{"compound": "NaLi2F3", "space_group": "Immm", "method": "PBEsol", "E_form [eV atom⁻¹]": -2.83}
{"compound": "Ba₃NbTi₂O₉", "space_group": "P4/mmm, no. 123", "method": "revPBE", "remark": "doubtful: it includes the strain energy of another functional's geometry", "E_form [eV atom⁻¹]": -2.97}
{"compound": "HfMn₆Sn₆", "space_group": "P6/mmm, no. 191", "method": "PET-OMat-S (machine-learned potential)", "E_form [eV atom⁻¹]": -0.08}
{"compound": "Ni₂AgCuPd₂", "space_group": "Amm2, no. 38", "method": "PBEsol", "E_form [eV atom⁻¹]": 0.36}
{"compound": "InAlAsBi", "space_group": "Pm, no. 6", "method": "revPBE+D3(BJ)", "E_form [eV atom⁻¹]": 0.00}
{"compound": "Hf₅CoSn₃", "space_group": "P6₃/mcm, no. 193", "method": "PBE", "remark": "doubtful: it includes the strain energy of another functional's geometry", "E_form [eV atom⁻¹]": -0.39}
{"compound": "Zn₄SO₇", "space_group": "F4̄3m, no. 216", "method": "PBEsol", "remark": "doubtful: it includes the strain energy of another functional's geometry", "E_form [eV atom⁻¹]": -0.95}
{"compound": "W₂SnReS₈", "space_group": "P3m1, no. 156", "method": "PBEsol", "remark": "doubtful: it includes the strain energy of another functional's geometry", "E_form [eV atom⁻¹]": -0.52}